Computed values

Fe2Ge3O8 (C2/m, #12), 600 K by r²SCAN+U => lattice thermal conductivity along the a axis within a single 100 nm grain 3.7 W/(m·K), lattice thermal conductivity along the b axis within a single 100 nm grain 5.1 W/(m·K), c-axis lattice thermal conductivity of a single 100 nm grain 5.7 W/(m·K)